First-principles data

| Crystal | Symmetry | Functional | Compression modulus [GPa] |
|---|---|---|---|
| tetragonal BiCaBa | P4/nmm | r2SCAN | 25 |
| tetragonal Mg4AsSe2I | I-4 | PET-OMat-S (machine-learned potential) | 36 |
| tetragonal Al4Ni3Co3Ta2 | I4/mmm | MACE-MPA-0 (machine-learned potential) | 183 |
| trigonal NiRhRu4 | P3m1 | PET-OMat-S (machine-learned potential) | 268 |
| tetragonal Zn4CaSi3 | P4/mmm | PBEsol | 80 |
| trigonal MnSrCs2Br6 | P-3m1 | PBEsol | 9 |
| orthorhombic Al2NiCo5Nb4 | Amm2 | r2SCAN | 219 |
| orthorhombic AlLa3O | Cmcm | SevenNet-l3i5 (machine-learned potential) | 66 |
| monoclinic Ag2Na4I5Cl | C2/m | MACE-MPA-0 (machine-learned potential) | 18 |
| hexagonal LuLaO3 | P-6m2 | r2SCAN | 112 |
| monoclinic Bi2Sc6SbSe3 | C2/m | r2SCAN | 74 |
| KLiTlSb | R3m | PBEsol | 18 |
| tetragonal AlRhIrW | I4/mmm | PBEsol | 281 |
| In6Al3GaP10 | C2 | GFN1-xTB (tight binding) | 70 |
| HfIrRhSn | I-4m2 | PBEsol | 213 |
| MnRu2As | Fm-3m | PET-OMat-S (machine-learned potential) | 195 |